Calculated properties

FeB-type HfSi [Pnma] by LAK (remark: not checked against measurements) => Fermi surface area summed over both spins 9.54 Å⁻², mean Fermi velocity 5.87 ×10⁵ m/s, density of states at the Fermi level 0.178 states/(eV atom)
C54 TiGe2 [Fddd], with a the shortest axis and c the longest by DFT-HSE06 (remark: not checked against measurements) => Fermi surface area summed over both spins 20.9 Å⁻², mean Fermi velocity 8.85 ×10⁵ m/s, density of states at the Fermi level 0.253 states/(eV atom)
α-Al3Y by LAK (remark: not checked against measurements) => Fermi surface area summed over both spins 17.2 Å⁻², mean Fermi velocity 7.31 ×10⁵ m/s, density of states at the Fermi level 0.313 states/(eV atom)
AlB2-type vanadium diboride by DFT-HSE06 (remark: not checked against measurements; this method has a lower state, which isn't used) => Fermi surface area summed over both spins 40.1 Å⁻², mean Fermi velocity 6.84 ×10⁵ m/s, density of states at the Fermi level 0.326 states/(eV atom)
cubic zirconium trialuminide by RPBE (remark: not checked against measurements) => Fermi surface area summed over both spins 31.5 Å⁻², mean Fermi velocity 8.62 ×10⁵ m/s, density of states at the Fermi level 0.441 states/(eV atom)
NbAu2 [P6/mmm] by r2SCAN + SOC (remark: not checked against measurements; the lattice has imaginary phonons at 295 K in one or more functionals) => Fermi surface area summed over both spins 17.4 Å⁻², mean Fermi velocity 7.78 ×10⁵ m/s, density of states at the Fermi level 0.264 states/(eV atom)
delta-dinickel silicide by r2SCAN + SOC (remark: not checked against measurements) => Fermi surface area summed over both spins 26.4 Å⁻², mean Fermi velocity 4.54 ×10⁵ m/s, density of states at the Fermi level 0.500 states/(eV atom)
SrCu2Si2 [I4/mmm] by r2SCAN + SOC (remark: not checked against measurements) => Fermi surface area summed over both spins 24.4 Å⁻², mean Fermi velocity 8.64 ×10⁵ m/s, density of states at the Fermi level 0.308 states/(eV atom)
Ca2MgPd2 [Immm] by r2SCAN + SOC (remark: not checked against measurements) => Fermi surface area summed over both spins 21.3 Å⁻², mean Fermi velocity 7.66 ×10⁵ m/s, density of states at the Fermi level 0.416 states/(eV atom)
CaCu5-type LaCu5 by r2SCAN + SOC (remark: not checked against measurements) => Fermi surface area summed over both spins 29.5 Å⁻², mean Fermi velocity 5.34 ×10⁵ m/s, density of states at the Fermi level 0.624 states/(eV atom)
Nb2B3 [Cmcm] by RPBE (remark: not checked against measurements) => Fermi surface area summed over both spins 28.0 Å⁻², mean Fermi velocity 6.60 ×10⁵ m/s, density of states at the Fermi level 0.293 states/(eV atom)
Ni2TaAl [Fm-3m] by DFT-HSE06 (remark: not checked against measurements; the lattice has imaginary phonons at 295 K in one or more functionals) => Fermi surface area summed over both spins 23.2 Å⁻², mean Fermi velocity 5.75 ×10⁵ m/s, density of states at the Fermi level 0.337 states/(eV atom)
LaNi2Si [R-3m] by RPBE (remark: not checked against measurements) => Fermi surface area summed over both spins 26.4 Å⁻², mean Fermi velocity 5.41 ×10⁵ m/s, density of states at the Fermi level 0.663 states/(eV atom)
Pd5ZnP [P4/mmm] by RPBE (remark: not checked against measurements) => Fermi surface area summed over both spins 19.4 Å⁻², mean Fermi velocity 6.07 ×10⁵ m/s, density of states at the Fermi level 0.334 states/(eV atom)
CaPt5 [P6/mmm] by LAK (remark: not checked against measurements) => Fermi surface area summed over both spins 25.9 Å⁻², mean Fermi velocity 6.35 ×10⁵ m/s, density of states at the Fermi level 0.500 states/(eV atom)
half-Heusler MgPdSb [F-43m] by TASK (remark: not checked against measurements) => Fermi surface area summed over both spins 26.7 Å⁻², mean Fermi velocity 9.65 ×10⁵ m/s, density of states at the Fermi level 0.382 states/(eV atom)
Heusler LiNi2Sn by DFT-HSE06 (remark: not checked against measurements; the lattice has imaginary phonons at 295 K in one or more functionals; this method has a lower state, which isn't used) => Fermi surface area summed over both spins 41.6 Å⁻², mean Fermi velocity 8.60 ×10⁵ m/s, density of states at the Fermi level 0.408 states/(eV atom)
cubic YSn3 by r2SCAN + SOC (remark: not checked against measurements) => Fermi surface area summed over both spins 31.9 Å⁻², mean Fermi velocity 10.3 ×10⁵ m/s, density of states at the Fermi level 0.571 states/(eV atom)
gallium [Cmcm] by DFT-r2SCAN (remark: not checked against measurements; the lattice has imaginary phonons at 295 K in one or more functionals) => Fermi surface area summed over both spins 42.6 Å⁻², mean Fermi velocity 16.7 ×10⁵ m/s, density of states at the Fermi level 0.309 states/(eV atom)
L21 Ni2ZnGe by RPBE (remark: not checked against measurements) => Fermi surface area summed over both spins 41.0 Å⁻², mean Fermi velocity 5.95 ×10⁵ m/s, density of states at the Fermi level 0.548 states/(eV atom)
Cu3Ti-type Cu3Sn, in the setting with a < b by DFT-PBEsol (remark: not checked against measurements) => Fermi surface area summed over both spins 31.8 Å⁻², mean Fermi velocity 10.8 ×10⁵ m/s, density of states at the Fermi level 0.259 states/(eV atom)
Mo [Im-3m] by DFT-r2SCAN (remark: not checked against measurements) => Fermi surface area summed over both spins 49.1 Å⁻², mean Fermi velocity 9.56 ×10⁵ m/s, density of states at the Fermi level 0.543 states/(eV atom)
B2 RhZn by DFT-r2SCAN (remark: not checked against measurements) => Fermi surface area summed over both spins 41.6 Å⁻², mean Fermi velocity 7.98 ×10⁵ m/s, density of states at the Fermi level 0.453 states/(eV atom)
CaZn2Al2 [I4/mmm] by DFT-HSE06 (remark: not checked against measurements) => Fermi surface area summed over both spins 26.2 Å⁻², mean Fermi velocity 10.8 ×10⁵ m/s, density of states at the Fermi level 0.304 states/(eV atom)